When NiAuSn2Bi4 (C2/m, No. 12) is calculated with r2SCAN+rVV10, the formation energy is -0.08 eV atom⁻¹.
When Cs2MgGe4 (Pccn, No. 56) is calculated with r2SCAN, the formation energy is -0.20 eV atom⁻¹.
When VRuAs (Pnma, No. 62) is calculated with r2SCAN, the formation energy is -0.45 eV atom⁻¹.
We ran r2SCAN on GdY3RuI5 (P1, No. 1) and found that its formation energy is -1.25 eV atom⁻¹.
In the lab, SiO2 (amorphous, glass) shows a formation enthalpy of -903.49 kJ/mol. When SiO2 (I-42d) is calculated with PBE0, the formation energy is -2.90 eV atom⁻¹.
We ran r2SCAN on Au2Al3Si5 (C2/c, No. 15) and found that its formation energy is -0.18 eV atom⁻¹.
When Mn2Os2O7 (I4122) is calculated with r2SCAN, the formation energy is -1.41 eV atom⁻¹.
When cryolite-type Na3CuF6 is calculated with r2SCAN, the formation energy is -2.53 eV atom⁻¹.
When Ba2SnGeO6 (R-3m) is calculated with r2SCAN, the formation energy is -2.38 eV atom⁻¹.
When YPdRuO5 (Pnma) is calculated with r2SCAN, the formation energy is -1.74 eV atom⁻¹.
When MgBe6C2N2 (R-3m, No. 166) is calculated with r2SCAN, the formation energy is -0.70 eV atom⁻¹.
We ran HSE06 on Al4WO8 (P2_1/c, No. 14) and found that its formation energy is -2.82 eV atom⁻¹.
When Co2SnGe (P21/c) is calculated with r2SCAN, the formation energy is 0.05 eV atom⁻¹.
We ran r2SCAN on Zr3PtB3 (P2/m, No. 10) and found that its formation energy is -0.94 eV atom⁻¹.
When ZnPdGa2Te5 (P3m1) is calculated with r2SCAN+rVV10, the formation energy is -0.40 eV atom⁻¹.
We ran r2SCAN on Fe2Rh3BeAl4 (P4/mmm, No. 123) and found that its formation energy is -0.73 eV atom⁻¹.
When YC (I4/mmm, No. 139) (without spin polarization) is calculated with r2SCAN+rVV10, the formation energy is -0.18 eV atom⁻¹.
We ran r2SCAN on Ta2Mo2C3 (R-3m, No. 166) and found that its formation energy is -0.43 eV atom⁻¹.
We ran r2SCAN on Sr2RuO5 (P2_12_12_1, No. 19) and found that its formation energy is -2.16 eV atom⁻¹.
We ran r2SCAN+rVV10 on V3Se5 (C2/m, No. 12) and found that its formation energy is -0.90 eV atom⁻¹.
We ran r2SCAN on Ir2B (P2_1/m, No. 11) and found that its formation energy is -0.20 eV atom⁻¹.
We ran r2SCAN+rVV10 on PtIn2Se5 (C2/c, No. 15) and found that its formation energy is -0.55 eV atom⁻¹.
When Bi2CrS4 (P6_3/mmc, No. 194) is calculated with r2SCAN+rVV10, the formation energy is -0.49 eV atom⁻¹.
We ran r2SCAN+U on Sr2Co2O5 (Pnma, No. 62) and found that its formation energy is -2.11 eV atom⁻¹.